Simulation summary

When InTe (I4/mcm) is measured, the formation enthalpy is -17.2 kcal/mol (298 K). With RPBE, we obtain for rock-salt indium(II) telluride an energy of formation of -0.3 eV per atom.
Calculations on YFe3 [R-3m] with HSEsol yield an energy of formation of 0.1 eV per atom.